Calculated properties

With DFT (r2SCAN), we obtain for a neutral hydrogen interstitial (H_i) in ordered Mg1.5Zn0.5In (space group P-62m) (36-atom supercell) a largest shift of a host atom of 0.227 Å.
Calculations on a neutral carbon antisite on the germanium site (C_Ge) (site 3 of 7) in Ge7C (space group P3m1) (32-atom supercell) with DFT (r2SCAN) yield a mean outward shift of the defect site's first shell of neighbours of -0.293 Å and a largest shift of a host atom of 0.379 Å.